DFT results

DFT (r2SCAN) gives Rh5Co in No. 164 (remark: doubtful) a volume of 13.4 Å³ per atom.

MACE-MPA-0 (machine-learned potential) predicts that CoPtPd2 in No. 47 (remark: without LO-TO splitting) has a highest zone-center phonon of 203 cm⁻¹.

DFT (LDA) gives Pb3SnS4 in No. 25 (+2.4% strain applied along the [010] axis) a calculated band gap of 0.00 eV.

EV93 gives LiLu2NbO6 in P21/c (+1.6% biaxial strain in the (010) plane, other dimensions held) a calculated smallest direct gap of 3.838 eV.

PBEsol+DMFT gives GeMnSe4 in No. 12 a largest lasting moment of a d shell in the paramagnet of 3.026 μB and a largest instantaneous moment of a d shell of 3.285 μB.

HSEsol gives φ-AgIn2 in No. 140 (+0.5% strain applied along the [110] axis) a calculated band gap of 0.00 eV. In experiments on unstrained AgIn2 (C16, I4/mcm), the band gap is 0 eV (a metal, no gap).

PET-OMAD-S (machine-learned potential) predicts that GaAl2B2Sb5 in R3m (R3m order with 10% unlike pairs) has a volume of 24.2 Å³ per atom.

DFT (r2SCAN) predicts that Co7Al in No. 225 has a volume of 11.1 Å³ per atom.